Computed values

PET-OMat-S (machine-learned potential) predicts that Mo4GaSe8 [F-43m] (+1% biaxial strain in the (111) plane) has a strain energy of 1.875 meV atom⁻¹ and a mean in-plane normal stress in the tension-positive convention of 1.371 GPa.

PET-OMAD-S (machine-learned potential) gives TaNbFe4In2 [R-3m] (+2.4% biaxial strain in the (0001) plane) a strain energy of 18.23 meV atom⁻¹ and a mean in-plane normal stress in the tension-positive convention of 8.523 GPa.

MACE-MPA-0 (machine-learned potential) gives SrCaRu2O6 [I-42m] ((001) biaxial strain, ε = -0.8%) a strain energy of 0.809 meV atom⁻¹ and a mean in-plane normal stress in the tension-positive convention of -1.313 GPa.

PET-OMat-S (machine-learned potential) gives NiZnSe2 [R-3m] (ε_biax = -2.4% in the (0001) plane, all other strains zero) a strain energy of 11.45 meV atom⁻¹ and a mean in-plane normal stress in the tension-positive convention of -4.573 GPa.

WC predicts that rutile (titanium(IV) oxide) ((001) biaxial strain, ε = +1.5%) has a strain energy of 5.245 meV atom⁻¹ and a mean in-plane normal stress in the tension-positive convention of 5.351 GPa.

PBE+D3 gives InGa7Se4S4 [Cm] (+2% [010] uniaxial strain) a strain energy of 2.290 meV atom⁻¹ and an applied uniaxial stress (σ > 0 for tension) of 1.522 GPa.

DFT-LDA gives TaVSi4 [P2] ((100) biaxial strain, ε = +2%) (remark: doubtful) a strain energy of 15.54 meV atom⁻¹.

DFT-LDA gives 2H-copper indium oxide ((0001) biaxial strain, ε = -3.6%) a strain energy of 22.64 meV atom⁻¹ and a mean in-plane normal stress in the tension-positive convention of -7.994 GPa.

PET-OMat-S (machine-learned potential) predicts that 4H-SiC [P63mc] (-1% biaxial strain in the (0001) plane) has a strain energy of 3.900 meV atom⁻¹ and a mean in-plane normal stress in the tension-positive convention of -6.075 GPa.

GGA-PBEsol predicts that Ta3NbN4O4 [Cm] (ε_biax = +3% in the (001) plane, all other strains zero) has a strain energy of 37.47 meV atom⁻¹ and a mean in-plane normal stress in the tension-positive convention of 14.13 GPa.

rigid-ion Morse (force field) predicts that cubic BaTiO3 [Pm-3m] (+1.5% biaxial strain in the (001) plane, other dimensions held) has a strain energy of 6.114 meV atom⁻¹ and a mean in-plane normal stress in the tension-positive convention of 4.890 GPa.

PET-OMAD-S (machine-learned potential) predicts that InGa3Al2N6 [R3] ((0001) biaxial strain, ε = -1.5%) has a strain energy of 6.654 meV atom⁻¹ and a mean in-plane normal stress in the tension-positive convention of -6.179 GPa.

GGA-PBEsol gives thiogallate-type cadmium aluminum selenide ((001) biaxial strain, ε = +1.6%) a strain energy of 1.463 meV atom⁻¹ and a mean in-plane normal stress in the tension-positive convention of 0.610 GPa.

PET-OMAD-S (machine-learned potential) gives divanadium pentoxide [Pmmn] (ε = +2% along [100], all other strain components zero) (remark: doubtful: it relaxed to a cell whose proportions differ from the given one's by over 8%) a strain energy of 3.425 meV atom⁻¹ and an applied uniaxial stress (σ > 0 for tension) of 4.274 GPa.

MACE-MPA-0 (machine-learned potential) gives spinel ZnGa2O4 [Fd-3m] (+3% uniaxial strain along [111]) a strain energy of 7.515 meV atom⁻¹ and an applied uniaxial stress (σ > 0 for tension) of 7.489 GPa.

PBE+D3(BJ) gives HfSSe [P3m1] (+4.5% shear deformation between [1-100] and [0001]) a strain energy of 2.153 meV atom⁻¹ and a tangential stress of 0.691 GPa.

SevenNet-0+D3(BJ) (machine-learned potential) gives GeSi2N4 [Cc] (ε = +1% along [010], all other strain components zero) a strain energy of 1.384 meV atom⁻¹ and an applied uniaxial stress (σ > 0 for tension) of 4.335 GPa.

PET-OMAD-S (machine-learned potential) gives Pb2HfSnO6 [P4mm] (-0.5% biaxial strain in the (001) plane) a strain energy of 0.548 meV atom⁻¹ and a mean in-plane normal stress in the tension-positive convention of -1.268 GPa.

SevenNet-l3i5 (machine-learned potential) gives Ga2InBAs4 [Pm] (ε_biax = +3.6% in the (001) plane, all other strains zero) a strain energy of 20.28 meV atom⁻¹ and a mean in-plane normal stress in the tension-positive convention of 3.775 GPa.

GGA-PBEsol gives Fe3Co7 [Amm2] ((001) biaxial strain, ε = +2%) (remark: doubtful) a strain energy of 7.712 meV atom⁻¹.

PET-OMat-S+D3(BJ) (machine-learned potential) gives Al2PAs [Pm] (ε = +1.6% along [010], all other strain components zero) a strain energy of 2.516 meV atom⁻¹ and an applied uniaxial stress (σ > 0 for tension) of 2.286 GPa.

r²SCAN predicts that germanium carbide [P3m1] ((0001) biaxial strain, ε = -4.5%) has a strain energy of 85.36 meV atom⁻¹ and a mean in-plane normal stress in the tension-positive convention of -27.89 GPa.

SevenNet-l3i5 (machine-learned potential) predicts that Ni4GeSi3 [Pm] (ε_biax = +2.4% in the (010) plane, all other strains zero) has a strain energy of 14.52 meV atom⁻¹ and a mean in-plane normal stress in the tension-positive convention of 7.274 GPa.

GGA-PBE predicts that SnSiO4 [Cmmm] ((001) biaxial strain, ε = -2%) has a strain energy of 10.24 meV atom⁻¹ and a mean in-plane normal stress in the tension-positive convention of -8.312 GPa.

EAM (force field) predicts that Mo2Fe [Fmmm] (+3% uniaxial strain along [001]) has a strain energy of 10.08 meV atom⁻¹ and an applied uniaxial stress (σ > 0 for tension) of 7.500 GPa.

GFN1-xTB (tight binding) predicts that SnGeSi6 [R3m] ((0001) biaxial strain, ε = +3.6%) has a strain energy of 27.43 meV atom⁻¹ and a mean in-plane normal stress in the tension-positive convention of 5.018 GPa.

r²SCAN predicts that thiospinel CuTi2S4 [Fd-3m] ((001) biaxial strain, ε = -1%) has a strain energy of 1.738 meV atom⁻¹ and a mean in-plane normal stress in the tension-positive convention of -1.487 GPa.

SevenNet-0 (machine-learned potential) predicts that rock salt strontium monotelluride [Fm-3m] (-2.4% [001] uniaxial strain) has a strain energy of 4.102 meV atom⁻¹ and an applied uniaxial stress (σ > 0 for tension) of -1.513 GPa.

GGA-PBEsol gives a 2D form of In6Se5S (under an in-plane biaxial strain of -2.4%) a strain energy of 9.312 meV atom⁻¹ and an average in-plane stress (tensile positive) of -1.899 N/m.

SevenNet-l3i5 (machine-learned potential) predicts that CoNiSi4 [C2/m] (+0.75% biaxial strain in the (001) plane) has a strain energy of 0.656 meV atom⁻¹ and a mean in-plane normal stress in the tension-positive convention of 1.093 GPa.

MACE-MPA-0 (machine-learned potential) predicts that MnSnBi [Fmmm] ((010) biaxial strain, ε = -2.25%) has a strain energy of 7.863 meV atom⁻¹ and a mean in-plane normal stress in the tension-positive convention of -2.633 GPa.

PET-OMat-S (machine-learned potential) predicts that Zn2GeSiN4 [Pc] (-0.5% [001] uniaxial strain) has a strain energy of 0.211 meV atom⁻¹ and an applied uniaxial stress (σ > 0 for tension) of -1.221 GPa.